Simulation summary

Compound & Space group & lab value & Theory & Remark & Formation enthalpy [eV atom⁻¹] \\
\hline
Ag$_2$ZrSSe$_2$ & Cmc2$_1$ & - & PBEsol & - & -0.6 \\
Na2Ta2Se3S & P3m1 & - & PET-OMat-S (machine-learned potential) & - & -1.0 \\
Sn$_4$Cd$_2$STe$_5$ & P3m1 & - & LDA & doubtful: it includes the strain energy of another functional's geometry & -0.3 \\
Sc$_9$Al$_3$O$_2$ & P$\bar{3}$m1 & - & MACE-MPA-0 (machine-learned potential) & - & -1.1 \\
In$_3$Ga$_5$P$_6$As$_2$ & R3m & - & PBEsol & - & -0.3 \\
H8Mn3P2O12 & P21/c & - & r2SCAN+rVV10 & not the ground state & -1.7 \\
RbGaP & C2/m & - & r2SCAN & - & -0.5 \\
LiSr2AuO4 & P4/mmm & - & SevenNet-l3i5 (machine-learned potential) & - & -1.9 \\
TiMoReTe$_6$ & P3m1 & - & HSE06 & doubtful: it includes the strain energy of another functional's geometry & -0.3 \\
Rb2FeSe2 & Ibam & - & PET-OMat-S (machine-learned potential) & - & -0.8 \\
MnPd5P & P4/mmm & - & WC & doubtful: it includes the strain energy of another functional's geometry & -0.4 \\
AuBiO2 & P63/mmc & - & LAK & doubtful: it includes the strain energy of another functional's geometry & -0.9 \\
KGaOS & Pmm2 & - & r2SCAN+D4 & doubtful: it includes the strain energy of another functional's geometry & -1.4 \\
Ba$_4$Zn$_3$Al & Pmm2 & - & PET-OMAD-S (machine-learned potential) & - & -0.1 \\
MnS$_2$ & Fd$\bar{3}$m & MnS2 (Pa-3): formation enthalpy -223.9 kJ/mol, or -0.7735 eV/atom (298 K) & r2SCAN & - & -0.8 \\
MgAg$_2$MnO$_4$ & P2/m & - & HSE06 & - & -1.4 \\
Pb2MgSn2S5 & R-3m & - & PET-OMat-S (machine-learned potential) & - & -0.6 \\
Sr$_3$Hg$_2$Sn$_2$ & Immm & - & r2SCAN & doubtful: it includes the strain energy of another functional's geometry & -0.6 \\
YRh$_2$Al$_2$ & I4/mmm & - & PBEsol & - & -0.8 \\
W$_2$TiS$_2$Se$_4$ & P3m1 & - & LDA & doubtful: it includes the strain energy of another functional's geometry & -0.8 \\
HfZrAg & I4mm & - & PET-MAD-S 1.6 (machine-learned potential) & - & -0.1 \\
EuNi & Cmcm & - & optPBE-vdW & doubtful: it includes the strain energy of another functional's geometry & -0.3 \\
Zr3Rh2Pt & P4/mmm & - & PET-OMAD-S (machine-learned potential) & - & -0.8 \\
TiRhCoCu & F$\bar{4}$3m & - & SCAN & doubtful: it includes the strain energy of another functional's geometry & -0.4 \\